Simulation summary

- low-density a-InGaZnO₄ model with ρ = 5.24 g·cm⁻³, O atom (neighbours Ga at 1.84 Å (which has 4 O), Ga at 1.85 Å (4 O), In at 2.16 Å (5 O); 2.94 Å from the defect) at an O vacancy (charge 0; the missing O was bonded to 2 Ga and 1 Zn; nearest metals Zn at 1.4 Å, Ga at 1.7 Å, Ga at 2.8 Å, Ga at 3.6 Å and In at 3.7 Å), broadening = 1 eV, energy calibrated to expt. ZnO peak: r²SCAN with a full core hole (remark: such values missed their lab check; a learned potential made the glass) X-ray absorption onset E_onset at the O K edge (0.25 Mb criterion) 532.31 eV, center of gravity of the O K-edge absorption from 528 to 548 eV 538.60 eV, energy position of peak 1 of 2 in the O K-edge X-ray absorption near-edge structure 533.9 eV, E_peak (O K-edge XAS, 2nd of 2 peaks) 535.5 eV
- ferroelectric orthorhombic HfO₂, oxygen vacancy, lowest-energy configuration for each charge state: HSE06 (remark: the supercell may bias an open shell's anisotropy; not checked against measurements) algebraically smallest eigenvalue of Pij, the elastic dipole tensor, in the +1 charge state with EF at the valence-band edge (positive if the crystal expands) -4.3 eV, middle principal elastic dipole moment at charge +1, Fermi level at VBM (sign convention: positive expands the crystal) -1.0 eV, highest elastic dipole principal value for the defect with charge +1, Fermi level at the top of the valence band (expansion positive) 1.2 eV
- clean Ru(0001), reaction Hf(OtBu)4 → Hf(OtBu)3* + OtBu* (Hf(OtBu)4 = tetrakis(tert-butoxo)hafnium) at a full inhibitor layer of (dimethylamino)trimethylsilane (bound by SiMe3(NMe2) → SiC5H14N* + ½ H2; 1.9 per nm²), 1.57 nm² supercell: r²SCAN+rVV10 (remark: not checked against measurements; from a constrained structure, not a true saddle; the inhibitors move aside, over an unknown barrier) ETS relative to the separated reactants 2.51 eV, barrier height measured from the adsorbed state 2.97 eV, ETS(inhibited) − ETS(uninhibited), each at its best site 4.95 eV
- dissociative ionization of gas-phase InF₂(OH) by electron impact to give InF(OH)⁺ + F + 2e⁻: CCSD(T)//ωB97X-D3(BJ) (remark: not checked against measurements) 0 K thermochemical limit for the reaction 12.86 eV
- gas-phase dissociative ionization e⁻ + Hf(iPr)(OMe)3 → Hf(iPr)(OMe)2 + OCH3⁺ (rearranged) + 2 e⁻: ωB97M-V//ωB97X-D3(BJ) (remark: not checked against measurements) 0 K thermochemical limit for the reaction 12.57 eV
- aqueous species InCl₂(H₂O)₄⁺, octahedral, S = 0: ωB97M-V/SMD//B3LYP-D4 with 12 explicit outer waters total intrinsic atomic orbital (IAO) charge on the outer waters 0.58 e
- oxygen vacancy near the HfO₂/Si(001) interface, in amorphous HfO₂, 0.3 Å from interface 1 (HfO₂ on the top Si(001) surface), site bonded to 1 Hf and 2 Si: TASK (remark: one site in one model; one charge is only metastable; the defect moves or rebonds away from this site; a nearby site is lower; the same calculation in HSE06 missed its lab check) trap energy ET − EV for the +1/0 transition, referenced to the Si valence band -0.78 eV
- F⁻-induced scission of the Sn–O bond of Sn(OH)₃-OSi(OH)₃ (a model cluster for Sn silicate) in water, 3 additional explicit waters, etchant concentration 1 mol/L, via initial coordination of the entering group to the metal: ωB97M-V/C-PCM//B3LYP-D4 (remark: this method missed its lab check; includes the metal's uptake of water; the metal may hold too few waters; forms with a further bridge, which can be much lower, were left out) relative Gibbs energy of the post-reaction complex (25 °C, separated reactants as zero) -59.7 kJ/mol
- Rb2Au3 (Immm), r2SCAN structure, axes a < b < c: LAK resistivity–mean free path product for transport along a, constant-λ approximation 24.1 ×10⁻¹⁶ Ω m², ρλ along the b axis at constant λ 23.6 ×10⁻¹⁶ Ω m², product of bulk resistivity and electron mean free path for current along c, with constant mean free path 74.0 ×10⁻¹⁶ Ω m², resistivity times electron mean free path (same λ for all states, from the directional mean of the conductivity) 30.8 ×10⁻¹⁶ Ω m²
- IrAl (Pm-3m), free-standing 1.12 nm thick (111) film, 13 atomic layers, both faces Al-terminated, 300 K, current along [10-1], by projection on atomic spheres: r2SCAN fraction of the ballistic conductance carried by layer 7 from the top (Al) 1.0 %
- Si₂H₆* dissociation to SiH₃SiH₂* + H* on N(CH₃)₂/Mo(110) with 2.7 N(CH₃)₂ species/nm², surface cell area 1.12 nm²: optB88-vdW//rev-vdW-DF2 (remark: the same calculation in rev-vdW-DF2 missed its lab check on clean surfaces' barriers; no saddle was found on the path; a reactant or product has no intact minimum; further bonds break past the saddle) maximum energy along the proposed reaction path, relative to the gas-phase reactant -0.33 eV
- short-circuited W(110)/wurtzite AlN(0001)/W(110) capacitor, 10-cation-layer monodomain film, abrupt interfaces, body-centered cubic tungsten strained to match: PBEsol on r²SCAN+rVV10 geometries (remark: the same calculation in HSE06 missed its lab check) n-type Schottky barrier with polarisation pointing away from the interface 1.68 eV, electron barrier height for polarization directed toward the interface 2.50 eV, hole Schottky barrier height with polarization pointing away from the interface 2.56 eV, Φp (P pointing toward the interface) 1.74 eV